DFT results

crystal & system & functional & remark & O 1s initial-state CLS (binding-energy scale, perfect-crystal reference) of one atom at a distance of 5.5 Å from the defect centre [eV] \\
\hline
m-HfO2 & Sc(Hf)–Cu(i), q = -2 & r²SCAN & such values missed their lab check & -0.58 \\